{"compound": "ordered MgHfAs₀.₅P₁.₅", "space_group": "Pm", "method": "DFT (r2SCAN)", "shortest Mg nearest-neighbour distance [Å]": 2.667, "maximum first-shell Mg–neighbour separation r_max [Å]": 2.721}
{"compound": "MgY2F8", "space_group": "C2/m", "method": "DFT (r2SCAN)", "shortest Mg nearest-neighbour distance [Å]": 1.895, "maximum first-shell Mg–neighbour separation r_max [Å]": 2.005}